Within PBEsol, the (101) surface of Y2BiO2 in I4/mmm (11.1 Å film) (remark: doubtful) is found to have a density of electronic states g(E) within roughly 0.2 eV on either side of the Fermi level of 0.097 states/eV per atom.
Within PBE, a V_N⁰ center (site 2 of 2) in NbHf2N3 in Immm, #71 (30-atom cell, from the pure elements) (remark: doubtful: it includes the strain energy of another functional's geometry) is found to have a ΔEf of 2.89 eV.
Within PET-OMAD-S (machine-learned potential), K2Ba3Sr3 in R3m is found to have a volume per atom of 59.4 Å^3/atom.
A (100)-oriented surface of ScLaGe in I4/mmm, #139 (8.6 Å film) was studied in PBEsol, where its density of electronic states g(E) within roughly 0.2 eV on either side of the Fermi level equals 1.511 states/eV per atom.